Simulation summary

Q: What does harmonic transition-state theory on RPBE//rev-vdW-DF2 give for the elementary step CH3CH2I* ⟶ CH3CHI* + H* on a Ru(0001) surface precovered with trimethylenemethane, C(CH2)3, at 2.9 nm⁻² (1.02 nm² cell, tmm: trimethylenemethane) (remark: further bonds break past the saddle)?
A: The log10 of the backward rate constant in site⁻¹ s⁻¹ at 300 °C and unit coverages is 5.5 and the log10 of the reactive sticking coefficient at 300 °C, neglecting site blocking by the layer is -31.3.